Calculated properties

Si-terminated hexagonal MoSi$_2$(10$\bar{1}$1) with adsorbed SiHCl by rev-vdW-DF2 → shortest adsorbate-surface Si-Si bond length 2.42 Å, shortest Si–Mo bond length between adsorbate and surface 2.50 Å, Si–H bond length in the adsorbate 1.50 Å, Si–Cl bond length in the adsorbate 2.10 Å
SiH2I adsorbed on Ni/Si-terminated NiSi(010) (axes b < a < c) by rev-vdW-DF2 → shortest adsorbate-surface Si-Si bond length 2.33 Å, shortest I–Ni bond length between adsorbate and surface 2.69 Å, Si–H bond length in the adsorbate 1.50 Å, Si–I bond length in the adsorbate 2.55 Å
SiHCH$_3$ adsorbed on the (10$\bar{1}$2) facet of TaSi$_2$ with Si as the terminating layer by rev-vdW-DF2 (remark: the surface itself rearranges) → shortest adsorbate-surface Si-Si bond length 2.43 Å, shortest Si–Ta bond length between adsorbate and surface 2.60 Å, shortest H–Ta bond length between adsorbate and surface 1.96 Å, C–H bond length in the adsorbate 1.10 Å, C–Si bond length in the adsorbate 1.88 Å, Si–H bond length in the adsorbate 1.62 Å
cyclo[CH(SiCl)CHCHCHCH](ads) on NiSi$_2$(111), Si-terminated by rev-vdW-DF2 → shortest adsorbate-surface Si-Si bond length 2.40 Å, shortest Si–Ni bond length between adsorbate and surface 2.42 Å, shortest C–Si bond length between adsorbate and surface 1.96 Å, Cl–Si bond length in the adsorbate 2.12 Å, Si–C bond length in the adsorbate 1.93 Å, max. C-C bond length (adsorbate) 1.59 Å
adsorbed SiH$_3$SiHSiH$_3$ on the Si-terminated (011) facet of PtSi (axes chosen so that b < a < c) by rev-vdW-DF2 → shortest adsorbate-surface Si-Si bond length 2.35 Å, r$_{max}$(Si–H), adsorbate-internal bonds 1.50 Å, intra-adsorbate Si–Si bond length 2.35 Å
SiCl adsorbed on Si-terminated TiSi(210) (axes b < c < a) by rev-vdW-DF2 → shortest adsorbate-surface Si-Si bond length 2.40 Å, shortest Si–Ti bond length between adsorbate and surface 2.58 Å, shortest Cl–Ti bond length between adsorbate and surface 2.44 Å, Si–Cl bond length in the adsorbate 2.26 Å